Simulation summary

Ag₃AuZn₂ (C2/m) by r²SCAN → volume 17 Å³ per atom